| compound | symmetry | case | theory | remark | change in rigid work of separation per Zr atom relative to the pure crystal [eV] | maximum traction under rigid separation (estimated at the r2SCAN peak-traction opening) [GPa] | relative change in maximum cleavage stress with respect to the pristine crystal, estimated at the separation where the r²SCAN traction peaks [%] |
|---|---|---|---|---|---|---|---|
| Ir | Fm-3m | cleavage through a sheet of Zr on Ir sites in the (111) plane, 3.91 Zr per nm² or 1 per 4 primitive cells of the plane, neutral cell, cut between atomic planes 2.22 Å apart | RPBE on rescaled r²SCAN geometries | not checked against measurements | 0.06 | 35.1 | -5.9 |